First-principles data

Q: What does B3LYP-D4/C-PCM with 12 explicit outer waters give for [MoOF2(OH)3]2− in water (octahedral, one unpaired electron)?
A: The av. Mo–F bond distance is 2.131 angstrom, the mean Mo=O distance is 1.694 angstrom, the average Mo–OH bond length is 2.001 angstrom, the number of hydrogen bonds accepted from the solute by outer-shell water molecules is 3 and the hydrogen-bond number NHB (donor: outer waters, acceptor: solute) is 9.

Q: What does B3LYP-D4/C-PCM with 12 explicit outer waters give for aqueous [MoF2(OH)4]²⁻ (octahedral, triplet)?
A: The av. Mo–F bond distance is 2.058 angstrom, the average Mo–OH bond length is 2.012 angstrom, the number of hydrogen bonds accepted from the solute by outer-shell water molecules is 4 and the hydrogen-bond number NHB (donor: outer waters, acceptor: solute) is 9.

Task: estimate the B3LYP-D4/C-PCM with 12 explicit outer waters result for the neutral complex [MoF3(H2O)3] in water (octahedral quartet, three unpaired electrons).
Answer: av. Mo–F bond distance 2.047 angstrom, Mo–water bond distance (avg.) 2.161 angstrom, number of hydrogen bonds accepted from the solute by outer-shell water molecules 6 and hydrogen-bond number NHB (donor: outer waters, acceptor: solute) 4

Q: What does B3LYP-D4/C-PCM with 12 explicit outer waters give for aqueous [MoOF2(OH)2]⁻ (trigonal bipyramidal, doublet)?
A: The av. Mo–F bond distance is 1.986 angstrom, the mean Mo=O distance is 1.688 angstrom, the average Mo–OH bond length is 1.934 angstrom, the number of hydrogen bonds accepted from the solute by outer-shell water molecules is 2 and the hydrogen-bond number NHB (donor: outer waters, acceptor: solute) is 5.

Task: estimate the B3LYP-D4/C-PCM with 12 explicit outer waters result for aqueous [MoOF2(OH)(H2O)2] (octahedral, doublet).
Answer: av. Mo–F bond distance 1.970 angstrom, mean Mo=O distance 1.686 angstrom, average Mo–OH bond length 1.941 angstrom, Mo–water bond distance (avg.) 2.212 angstrom, number of hydrogen bonds accepted from the solute by outer-shell water molecules 5 and hydrogen-bond number NHB (donor: outer waters, acceptor: solute) 4

Task: estimate the B3LYP-D4/C-PCM with 12 explicit outer waters result for aqueous [MoF(OH)2(H2O)3] (octahedral, quartet).
Answer: av. Mo–F bond distance 2.043 angstrom, average Mo–OH bond length 2.078 angstrom, Mo–water bond distance (avg.) 2.206 angstrom, number of hydrogen bonds accepted from the solute by outer-shell water molecules 8 and hydrogen-bond number NHB (donor: outer waters, acceptor: solute) 7